| compound | symmetry | system | theory | remark | result |
|---|---|---|---|---|---|
| Sc$_4$LiAg$_3$ | #123 | - | AM05 | - | density of states within about 0.2 eV of the Fermi level 0.957 states/eV per atom |
| Cs$_3$Rb$_3$Bi$_2$ | #156 | +1.6% (0001) biaxial strain | PBEsol | - | density of states within about 0.2 eV of the Fermi level 0.672 states/eV per atom; energy relative to the unstrained cell 1.824 meV/atom; mean in-plane stress, positive in tension 0.350 GPa |
| Sc$_3$SnO$_2$ | #194 | - | PBEsol | - | formation energy -2.23 eV per atom |
| SrMgO$_4$ | #5 | +1% (100) biaxial strain | PBEsol | - | volume 12.3 Å³ per atom |
| Rb$_4$PtAs$_2$ | #166 | at 6 GPa | HSE06 | - | density of states within about 0.2 eV of the Fermi level 0.311 states/eV per atom |
| NaBaHgBi | F-43m | +1% biaxial strain in the (111) plane | HSE06 | doubtful | hole mass (harmonic mean over directions) 0.944 m_e |
| CaRuCuSi$_2$ | #22 | ordered variant in F222 | HSE06 | - | density of states within about 0.4 eV of the Fermi level 0.343 states/eV per atom |
| PtPd$_3$Co$_4$ | #139 | - | PET-OMat-S (machine-learned potential) | - | elastic constant C44 106.8 GPa; Poisson's ratio (Hill average) 0.273; longitudinal speed of sound in a polycrystal 4.757 km/s; transverse speed of sound in a polycrystal 2.660 km/s; elastic Debye temperature 371.7 K |
| hexagonal gadolinium sesquioxide | - | - | HSE06+BSE | doubtful | binding energy of the lowest direct exciton 0.785 eV |
| AcCd$_2$BiO$_6$ | #146 | - | HSE06 | - | volume 15.2 Å³ per atom |
| Sn2GeSi5 | Imm2 | - | r2SCAN | - | energy relative to the Amm2 order 11.97 meV/atom |
| Sc$_9$Al$_3$O$_2$ | #164 | -2.4% axial strain in the [11-20] direction | r2SCAN | - | mean transverse strain 0.575 % |